With r2SCAN, we obtain for a (100) slab of cubic Ca19In8N7 (Fm-3m) (5 Ca termination above In4N) a WF of 3.03 eV.
With r2SCAN, we obtain for a (101) slab of tetragonal Cu3Sn (I4/mmm) (a half-occupied layer of Cu termination above Cu and Sn) a WF of 4.42 eV.
Calculations on a (0001) slab of hexagonal Ti3Fe2Ga3 (P-62m) (3 Ti termination above Fe2Ga3) with r2SCAN yield a WF of 3.18 eV.
Calculations on a (11-20) slab of hexagonal La3PdAg2In3 (P-62m) (2 In termination above PdAg2) with r2SCAN yield a WF of 4.01 eV.
Calculations on a (110) slab of orthorhombic TiCuB (Cmcm) (a half-occupied layer of Ti termination above Cu) with r2SCAN yield a WF of 3.62 eV.
Calculations on a (001) slab of orthorhombic DyCoSn (Pnma) (Dy termination above Sn) with r2SCAN yield a WF of 2.35 eV.
Calculations on a (10-11) slab of rhombohedral NiPt2Ag (R-3m) (Ag termination above Pt) with r2SCAN yield a WF of 4.69 eV.
With r2SCAN, we obtain for a (001) slab of orthorhombic Ta4SiC2 (Cmcm) (a half-occupied layer of TaSi termination above Ta) a WF of 4.17 eV.
With r2SCAN, we obtain for the (0001) surface of Zr3Cu4Ge2 (P-62m) (ending in Zr3Cu over Cu3Ge2) a WF of 4.22 eV.
Calculations on the (10-10) surface of NiCoAsO6 (P-31c) (ending in AsO2 (out of CoAsO4) over CoO2 (out of CoAsO4) and Ni2O4) with r2SCAN yield a WF of 7.11 eV.
Calculations on the (10-10) surface of Ti6O (P-31c) (ending in Ti4O over 4 Ti) with r2SCAN yield a WF of 3.19 eV.
With r2SCAN, we obtain for a (101) slab of rutile-type RhO2 (O termination above Rh) a WF of 5.78 eV.
Calculations on a (100) slab of monoclinic BaBi2 (P21/m) (Ba termination above Bi) with r2SCAN+rVV10 yield a WF of 2.11 eV.
With r2SCAN, we obtain for a (110) slab of cubic Ba4Si23 (Pm-3n) (BaSi termination above Si) a WF of 2.96 eV.
Calculations on a (10-11) slab of rhombohedral CuGeAsS (R3m) (a half-occupied layer of S termination above Ge) with r2SCAN yield a WF of 4.52 eV.
With r2SCAN, we obtain for a (101) slab of tetragonal LaSnO (P4/nmm) (Sn termination above O) a WF of 3.25 eV.